Calculated properties

At the LAK on r2SCAN geometries level, an In atom (with a share of the trapped electrons; neighbours O at 2.10, 2.16, 2.25 and 2.26 Å; nearest metal Ga at 2.63 Å; 1.86 Å from the defect) at an O vacancy (charge 0; the missing O was bonded to 2 In and 1 Ga; nearest metals Ga at 1.7 Å, In at 1.9 Å, In at 2.7 Å, In at 3.5 Å and In at 3.6 Å) in amorphous InGaZnO4 (a-InGaZnO4) (remark: such values missed their lab check, which had only other elements; a learned potential made the glass) shows a ¹¹⁵In quadrupole coupling C_Q (eQV_zz/h) of -251 MHz and a quadrupole asymmetry parameter η of 0.56. At the DFT-r2SCAN level, an In atom (bonded to 5 O; 3.94 Å from the defect) at interstitial H (charge -1; as H on metal; nearest metals In at 1.8 Å, In at 2.0 Å, In at 2.5 Å, In at 3.3 Å and In at 3.7 Å) in amorphous In2O3 (a-In2O3) (remark: such values missed their lab check, which had only other elements; a learned potential made the glass; usually not the lowest form at this charge; the sign means little, as η is near 1) shows a ¹¹⁵In quadrupole coupling C_Q (eQV_zz/h) of 172 MHz and a quadrupole asymmetry parameter η of 0.99.